Simulation summary

Compound	Space group	Case	Theory	Conduction-band effective mass [m₀]	observed
4H-silicon carbide	P6_3mc, hexagonal	-	PBEsol+D3	0.35	electron mass 0.36 m_e (4H, 300 K)
SiGe	P-3m1, trigonal	-1.5% uniaxial deformation along [0001]	LDA	0.25	-